First-principles data

r2SCAN+rVV10 gives the reaction Ta(NtBu)(NMe2)3 → Ta(NtBu)(NMe2)2* + NMe2* (Ta(NtBu)(NMe2)3 = (tert-butylimido)tris(dimethylamido)tantalum) at a full inhibitor layer of butanethiol (bound by BuSH → C4H9* + S* + ½ H2; 2.7 per nm²) on bare tungsten(110) (slab cell with a surface area of 1.48 nm²) (remark: the inhibitors move aside, over an unknown barrier) a Bader charge of the reacting W atom at the transition state of 0.48 e, a Bader charge of the reacting Ta atom at the transition state of 2.39 e and a Bader charge of the reacting N atom at the transition state of -1.18 e.